Formula, Space group, Theory, Result
Cs2SeO3, "P-3m1, No. 164", r2SCAN shifted to the HSE06 gap, n_⊥c (λ = 589 nm) 1.73; c-axis refractive index at 589 nm 1.65
KSi, "P-43n, No. 218", HSE06, calculated band gap 1.82 eV
Pd3SbO8, "R-3m, No. 166", r2SCAN, ρ 5.80 g/cm³
K2Yb2BiP, "P4mm, No. 99", HSE06, calculated direct gap E_g^dir 1.40 eV; calculated band gap including spin-orbit coupling 0.91 eV; calculated lowest direct energy gap with spin–orbit effects 0.94 eV
C28H34CdN6O10, "P-1, No. 2", r2SCAN+rVV10 shifted to the HSE06 gap, refractive index n for 589 nm light polarised at 32° to the c axis 1.58; index of refraction at 589 nm along a principal axis tilted 9° from a 1.80; refractive index at 589 nm for light polarized at 50° to b 1.91
ammonium pentaborate tetrahydrate (NH4B5O6(OH)4·2H2O), "Aea2, No. 41", r2SCAN+rVV10, number of electrons in occupied 2p states per N atom 4.2; N 2p-band center vs. VBM (occupied states) -6.14 eV; number of electrons in occupied 1s states per H atom 0.4; H 1s-band center vs. VBM (occupied states) -6.15 eV; number of electrons in occupied 2p states per B atom 1.1; B 2p-band center vs. VBM (occupied states) -4.44 eV
Li2InAlF6, "Imm2, No. 44", r2SCAN, "m_h* along a 1.4 m_0; hole effective mass along b 1.5 m_0; m*_h,∥c 16 m_0"
Ba4SrAu2O8, I4/mmm, r2SCAN, number of electrons in occupied 5p states per Ba atom 5.9; Ba 5p-band center vs. VBM (occupied states) -11.03 eV; number of electrons in occupied 5d states per Au atom 8.8; Au 5d-band center vs. VBM (occupied states) -4.30 eV; number of electrons in occupied 2p states per O atom 5.2; O 2p-band center vs. VBM (occupied states) -1.95 eV
ZrRhPtIn, "F-43m, No. 216", r2SCAN, reflectance at 450 nm 45 %; reflectance at 550 nm 40 %; reflectance at 633 nm 38 %; reflectance at 650 nm 37 %
La6Bi2As3Te, "C2/m, No. 12", r2SCAN+rVV10, stiffness matrix element C11 145 GPa; stiffness matrix element C12 21.8 GPa; stiffness matrix element C13 25.6 GPa; stiffness matrix element C22 111 GPa; stiffness matrix element C23 59.2 GPa; stiffness matrix element C33 106 GPa
ZrSnGe2O7, C2, r2SCAN shifted to the HSE06 gap, refractive index at 589 nm nearly normal to the ab plane 2.03; refractive index along the b axis at 589 nm 2.06; index of refraction at 589 nm along a principal axis tilted 3° from a 2.10
YAg2BiSe4, "P2/m, No. 10", r2SCAN, number of electrons in occupied 4d states per Ag atom 9.9; Ag 4d-band center vs. VBM (occupied states) -3.56 eV; number of electrons in occupied 4d states per Y atom 1.7; number of electrons in occupied 6s states per Bi atom 2.0; Bi 6s-band center vs. VBM (occupied states) -10.71 eV; number of electrons in occupied 6p states per Bi atom 2.3